At the r2SCAN meta-GGA level, ThPd2Ge2 [I4/mmm, No. 139] shows a formation enthalpy of -0.84 eV per atom.

At the PBE0 level, an oxygen-site vacancy paired with nitrogen replacing oxygen in hexagonal lanthanum(III) oxide [P-3m1, No. 164] (remark: N_O–v_O(+7) has rearranged away from the named sites; N_O–v_O(+7) may not be converged; N_O–v_O(+6) has rearranged away from the named sites; N_O–v_O(+6) may not be converged; a level of N_O–v_O may be missing) shows a (7+/6+) level relative to the valence band maximum of 1.15 eV.

At the r2SCAN meta-GGA level, the (0 0 1) surface of bowieite (rhodium sesquisulfide) (terminated by a half-occupied layer of S over S and Rh) shows a Δz of surface S (positive away from the slab center) of -0.07 angstrom.

According to HSE06 hybrid DFT, zirconium replacing aluminum paired with calcium replacing aluminum in alpha-aluminium oxide has a (-/2-) level relative to the valence band maximum of 7.78 eV and a (-/2-) level's depth below the conduction band minimum of 0.33 eV.

At the r2SCAN meta-GGA level, ZnBe3O4 (1 0 3) [I-42m, No. 121] (terminated by a half-occupied layer of O over Zn, from the bulk band edges) shows an E_vac − E_CBM of 1.68 eV.

At the r2SCAN with HSE06 band edges level, an oxygen-site vacancy in sodium metaphosphate (NaPO3) [P-1, No. 2] (Wyckoff position 2i (0.13, 0.73, 0.51)) (remark: further charges may be stable) shows a (2+/0) level relative to the valence band maximum of 2.62 eV and a (2+/0) level's depth below the conduction band minimum of 4.58 eV.

At the r2SCAN with HSE06 band edges level, chlorine replacing oxygen in tetragonal scheelite bismuth orthovanadate [I4_1/a, No. 88] shows a (+/0) level relative to the valence band maximum of 2.23 eV and a (+/0) level's depth below the conduction band minimum of 1.05 eV.

At the r2SCAN with HSE06 band edges level, aluminum replacing zinc in ZnSiAsP [I2_12_12_1, No. 24] (in the growth regime where the defect forms most readily) shows a formation energy E_f of the defect with charge +1 for a Fermi level at the top of the valence band of -0.59 eV, a formation energy E_f of the defect with charge 0 for a Fermi level at the top of the valence band of 1.19 eV and a formation energy E_f of the defect with charge -1 for a Fermi level at the top of the valence band of 3.41 eV.

According to r2SCAN with HSE06 band edges, a nitrogen interstitial in Ba4TiN4 [P-1, No. 2] has a free-to-bound emission linewidth at 300 K (hole capture in charge state -1) of 0.42 eV.

At the r2SCAN+rVV10 level, ordered Cd0.875Zn0.125Te (1 1 0) [F-43m, No. 216] (terminated by Te over a half-occupied layer of Cd4Te2 and Cd3ZnTe4, from the bulk band edges) shows an E_vac − E_CBM of 4.45 eV.

At the r2SCAN meta-GGA level, Ca5Ag3 (0 0 1) [I4/mcm, No. 140] (terminated by a half-occupied layer of Ag over 2 Ca) shows a specific surface energy of 0.56 J/m2.

At the HSE06 hybrid DFT level, the (101) surface of Ba2HfS4 [I4/mmm] (ending in half a plane of S over Ba, from the bulk band edges) shows an ionization potential (IP) of 5.23 eV.

According to r2SCAN+rVV10, the (01-12) surface of ScInSe2 [R3m] (ending in Se over Sc, Se and In) has a work function of 5.07 eV.

At the HSE06 hybrid DFT level, interstitial N next to interstitial O in diamond cubic Si [Fd-3m] shows an E_b (N_{i}[+] + O_{i}[0] ⇌ (N_{i}-O_{i})[+], positive = bound) of 1.93 eV and an E_b (N_{i}[-] + O_{i}[0] ⇌ (N_{i}-O_{i})[-], positive = bound) of 1.17 eV.

According to r2SCAN+rVV10 with HSE06 band edges, Zn on Se's site in Y2ZnSe4 [Fd-3m] (in the growth that favours it most) has a formation energy with the Fermi level at midgap of 0.90 eV.

At the r2SCAN meta-GGA level, the (10-10) surface of C14 WBe2 [P63/mmc] (ending in half a plane of Be over 2 Be and W2Be) shows a specific surface energy of 3.49 J/m2.

According to r2SCAN with HSE06 band edges, carbon replacing antimony in Hf2Pd2AlSb [I-42d, No. 122] (in the growth regime where the defect forms most readily) has a formation energy with the Fermi level at midgap of 6.27 eV.

According to RPA+ on r2SCAN's orbitals, cobalt interstitial migration in garnet Y3Al5O12 (neutral charge state, unpaired electrons: 1) (remark: this method missed its lab check) has an E_mig for diffusion in three dimensions of 0.36 eV.

According to r2SCAN+rVV10 with HSE06 band edges, an indium-on-lithium antisite in K2LiInAs2 [Cmce, No. 64] (in the growth regime where the defect forms most readily) (remark: further charges may be stable) has a formation energy with the Fermi level at midgap of 0.74 eV.

At the r2SCAN with HSE06 band edges level, magnesium replacing yttrium in Y2ZnS4 [Pnma, No. 62] (position 4a, x/a = 0, y/b = 0, z/c = 0) shows a PL FWHM (300 K, electron capture, initial charge 0) of 0.47 eV.

According to r2SCAN meta-GGA, Ni5Ga3 (1 1 0) [Cmmm, No. 65] (terminated by Ni over Ga) has a work function of 4.55 eV.

At the r2SCAN meta-GGA level, the fluorine–vacancy pair moving on the oxygen sublattice in tetragonal stannous oxide (1+ charge state) shows a migration barrier within the (0 0 1) plane of 1.48 eV and a highest solute-jump saddle-point energy E_sp of 1.48 eV.

According to r2SCAN meta-GGA, PrHo3S6 (3 0 -1) [P2_1/m, No. 11] (terminated by S over 2 S) has a specific surface energy of 0.68 J/m2.

At the r2SCAN with HSE06 band edges level, carbon replacing oxygen in PbFCl-type neodymium oxychloride (in the growth regime where the defect forms most readily) (remark: further charges may be stable) shows a formation energy E_f of the defect with charge +4 for a Fermi level at the top of the valence band of -7.07 eV, a formation energy E_f of the defect with charge +3 for a Fermi level at the top of the valence band of -4.96 eV, a formation energy E_f of the defect with charge +2 for a Fermi level at the top of the valence band of -2.64 eV, a formation energy E_f of the defect with charge +1 for a Fermi level at the top of the valence band of 0.26 eV, a formation energy E_f of the defect with charge 0 for a Fermi level at the top of the valence band of 3.64 eV and a formation energy E_f of the defect with charge -1 for a Fermi level at the top of the valence band of 7.09 eV.